DFT results

orthorhombic C2N2Se3 in Pnma (on the lattice of C2N2S3) was studied in HSE06+D3(BJ), where its calculated band gap equals 2.79 eV.
Within r2SCAN, monoclinic TaNb2Mo3 in P2/m (-1.5% biaxial strain in the (001) plane, other dimensions held) is found to have a calculated band gap of 0.00 eV.
triclinic C8H9NOS in P-1 was studied in rVV10, where its calculated band gap equals 3.26 eV.
orthorhombic V2W3Sn in Cmmm was studied in PBEsol, where its calculated band gap equals 0.00 eV.
rhombohedral CrRuIrGa in R3m (-2% uniaxial strain along [1-100]) was studied in HSE06 (remark: doubtful), where its calculated band gap equals 0.25 eV.
monoclinic SnMoS2Se2 in C2/m was studied in r2SCAN+rVV10, where its calculated band gap equals 0.00 eV.
trigonal HfSn2S6 in P-31m was studied in HSEsol, where its calculated band gap equals 1.42 eV.
ZrNi2Si2 in I4/mmm (+4.5% shear strain between [100] and [001]) was studied in HSE06, where its calculated band gap equals 0.00 eV.